Simulation summary

Calculations on tetragonal U2SiGeO8 (I-4) with DFT-r2SCAN yield a magnetic moment per atom of 0.33 μB per atom.
Calculations on a (110)-oriented film of Zn4Cr (about 13 Å thick ({210} on the underlying cubic axes), with Ag for the outermost Zn) with DFT-HSE06 yield a magnetic moment per atom of 0.82 μB per atom.
Calculations on the (001) surface of Ta2TiO6 (P42/mnm) (13.3 Å film) with DFT-HSE06 yield a magnetic moment per atom of 0.07 μB per atom.
Calculations on the (001) NaCl-type NpAs surface (8.6 Å film) with DFT-PBEsol yield a magnetic moment per atom of 1.93 μB per atom.